Task: estimate the PET-OMAD-S (machine-learned potential) result for Cu2HgSiS4 [I-42m].
Answer: mean atomic volume 18.7 Å³ per atom

Task: estimate the GGA-PBEsol result for Pt3Co3Al2 [Pmmm].
Answer: mean atomic volume 12.9 Å³ per atom

Q: What does HSE06 hybrid DFT give for Ti2VW3 [P4/mmm]?
A: The mean atomic volume is 15.3 Å³ per atom.

Task: estimate the r2SCAN meta-GGA result for NbWCo4 [F-43m].
Answer: mean atomic volume 12.6 Å³ per atom

Q: What does r2SCAN+D3(BJ) give for CS2 [Pnma]?
A: The mean atomic volume is 26.0 Å³ per atom.

Task: estimate the PET-OMat-S+D3(BJ) (machine-learned potential) result for Mo2VReS8 [Imm2].
Answer: mean atomic volume 17.2 Å³ per atom

Q: What does r2SCAN meta-GGA give for RhSnTe [P21/c]?
A: The mean atomic volume is 22.6 Å³ per atom.

Task: estimate the rev-vdW-DF2 result for SnGe2SSe5 [Cm] (+1.6% biaxial strain in the (001) plane).
Answer: mean atomic volume 24.0 Å³ per atom

Q: What does rev-vdW-DF2 give for PtSSe [P3m1] (at 3 GPa)?
A: The mean atomic volume is 18.2 Å³ per atom.

Task: estimate the vdW-DF2 result for MgAg2SnSe4 [I-42m] (+0.75% biaxial strain in the (110) plane).
Answer: mean atomic volume 30.8 Å³ per atom

Q: What does r2SCAN meta-GGA give for Li3Sn [Fm-3m]?
A: The mean atomic volume is 17.5 Å³ per atom.

Task: estimate the GGA-PBEsol result for Na2ScBiSe2S2 [P2/m].
Answer: mean atomic volume 23.1 Å³ per atom